Computed values

compound	space group	theory	remark	result
spinel magnesium indium oxide	Fd-3m, No. 227	DD-RSH-CAM with spin-orbit coupling	-	computed band gap 5.04 eV
AlB₆O₁₈Sr₆Y	R-3, No. 148	r²SCAN	-	lattice thermal conductivity in its best direction at 300 K by the Boltzmann equation in r2SCAN 2.57 W/(m K)
AcO₄V	I4₁/amd, No. 141	r2SCAN+rVV10	-	density 5.85 g/cm³; energy above competing phases -245 meV/atom; cohesive energy 6.68 eV/atom
CdIn2GeAs4	I-42m	r2SCAN+rVV10	-	magnetic moment 0.00 μB per atom
AsNaS₂	P2₁/c, No. 14	r2SCAN+rVV10	-	bulk modulus 23 GPa
Fe₃Pd₁₃	Amm2, No. 38	r²SCAN	-	magnetic moment 0.90 μB per atom
O₈Sn₃Ti	Immm, No. 71	r²SCAN	-	electronic permittivity by r2SCAN 4.66
B₅H₂K₃O₁₀	Fdd2, No. 43	r2SCANh	-	volume 12.7 Å³ per atom
alpha-germanium monosulfide	-	r2SCAN+D3	-	magnetic moment 0.00 μB per atom
HoSe₂	P4/nmm, No. 129	r2SCAN+rVV10	4f levels left out	computed band gap 0.00 eV
PrS₃Sc	Pnma, No. 62	r2SCAN+rVV10	4f moments left out	magnetic moment 0.00 μB per atom
Be₂GeP₄Si	I-4, No. 82	AMSET without the carriers' screening of phonons (r2SCAN's bands fitted to HSE06's, with spin-orbit coupling)	-	share of polar phonons in the pure crystal's scattering of electrons at 600 K 95 %; ratio of the best axis's peak power factor with electrons at 600 K by AMSET to the worst axis's at that doping 1.6; peak power factor with electrons at 600 K by AMSET along the best axis 30.6 μW/(cm K²); conductivity with 10¹⁹ electrons per cm³ at 600 K by AMSET 149 S/cm; mobility with 10¹⁹ electrons per cm³ at 600 K by AMSET 93 cm²/(V s)
In₃MgSc₅(0001) slab	P6₃/mcm, No. 193	r²SCAN	-	surface energy 1.30 J/m²
La3Ga5O12	Ia-3d	r²SCAN	-	share of the heat-carrying phonons' scattering that is by four-phonon collisions at 300 K by the Boltzmann equation in r2SCAN 3.2 %
AlBaPd₂	Pmmn, No. 59	r2SCAN+rVV10	-	density 6.67 g/cm³; energy above competing phases 2 meV/atom; cohesive energy 4.46 eV/atom; states at Fermi level 0.33 per eV per atom
Cu₂GaTe₃	Cc, No. 9	r²SCAN	-	free path beyond which half of the heat is carried at 300 K by the Boltzmann equation in r2SCAN 184.6 nm; share of the heat-carrying phonons' scattering that is by four-phonon collisions at 300 K by the Boltzmann equation in r2SCAN 17.6 %